1. wurtzite gallium(III) nitride (space group P6_3mc, hexagonal), H at an interstitial site neighboring Sn substituting for Ga, total magnetic moment 1 μB for q = +1 and 0 μB for q = 0, metastable configuration at q = 0: r²SCAN (remark: one charge is never the lowest (negative U); such barriers missed their lab check, and real ones can be far lower) electron capture barrier from Marcus theory (initial charge state +1) 0.00 eV, classical barrier for hole capture at charge state 0 (configuration-coordinate diagram) 0.30 eV, Marcus activation energy for hole capture by the defect in charge state 0 0.23 eV
2. 4H-silicon carbide, Ru at an interstitial site, total magnetic moment 0 μB for q = +2 and 1 μB for q = +1: HISS (remark: such barriers missed their lab check, and real ones can be far lower) electron capture barrier from Marcus theory (initial charge state +2) 0.40 eV, classical barrier for hole capture at charge state +1 (configuration-coordinate diagram) 1.44 eV, Marcus activation energy for hole capture by the defect in charge state +1 2.17 eV
3. hexagonal lanthanum(III) oxide, C substituting for O, total magnetic moment 2 μB for q = +2 and 1 μB for q = +1: r²SCAN (remark: one charge is never the lowest (negative U); such barriers missed their lab check, and real ones can be far lower) electron capture barrier from Marcus theory (initial charge state +2) 0.25 eV
4. monoclinic hafnium dioxide (space group P2_1/c, monoclinic), missing O atom neighboring N substituting for O, O sites with 4 Hf ligands, mean bond length 2.20 Å, and 4 Hf ligands, mean bond length 2.20 Å, net spin moment 0 μB when the charge is -1 and 1 μB when it is -2, metastable geometry at charge -2: HISS (remark: the pair isn't bound at some charges; from an extrapolated curve; such barriers missed their lab check, and real ones can be far lower) electron capture barrier from Marcus theory (initial charge state -1) 0.12 eV